Calculated properties

Compound, Symmetry, Theory, Result, measured
monoclinic AgMnF5, C2/c, r2SCAN+U, density 4.30 g/cm³; energy above competing phases 3 meV/atom; states at Fermi level 0.17 per eV per atom, -
HfTaIr6, P4/mmm, DFT (PBE), density 20.46 g/cm³; energy above competing phases -14 meV/atom; cohesive energy 8.06 eV/atom; states at Fermi level 0.54 per eV per atom, -
hexagonal CuO, P6422, r2SCAN meta-GGA, density 6.77 g/cm³; cohesive energy 4.04 eV/atom, "CuO (C2/c): density = 6.569 g/cm³ (298 K); CuO (monoclinic, C2/c): cohesive energy = 3.8272 eV per atom (0 K)"
LaIn2, P6/mmm, r2SCAN meta-GGA, density 7.21 g/cm³; energy above competing phases 16 meV/atom; cohesive energy 3.56 eV/atom; states at Fermi level 0.55 per eV per atom, -
orthorhombic RbNd2CuS4, Cmcm, r2SCAN meta-GGA, density 4.64 g/cm³; energy above competing phases -23 meV/atom, -
monoclinic CuFeF5, C2/m, r2SCAN+U, density 3.96 g/cm³, -
MnTi2Cl6, P-31m, r2SCAN+U, density 2.75 g/cm³; energy above competing phases 0 meV/atom, -
orthorhombic MnThF6, Pmn21, r2SCAN+U, density 6.53 g/cm³; energy above competing phases 15 meV/atom, -